Calculated properties

Within r²SCAN, a (100)-oriented Al₃Co₂₀B₆ surface (Fm3̄m) is found to have an E_surf of 2.62 J m⁻².
Within r2SCAN+rVV10, Pb3Tb14Se24 (C2) is found to have a shear modulus of elasticity of 32 GPa and an elastic modulus of 83 GPa.
Ac2MnO5 (Pnma) was studied in r²SCAN, where its shear modulus of elasticity equals 72 GPa and its elastic modulus equals 182 GPa.
Within strained cells' levels (r2SCAN, without spin-orbit coupling), InAgGeSe₄ (I4̄) is found to have a conduction-band deformation potential of 2.4 eV.